Ba4AlGe3 (Pmm2) | r2SCAN | average Ba Bader charge: 1.13 e | average Al Bader charge: -0.18 e | average Ge Bader charge: -1.44 e
lanthanum gold silicide La8Au2Si (C2/m, No. 12) | r2SCAN | interband ε_2 at 3 eV: 10 | interband ε_2 at 5 eV: 5.0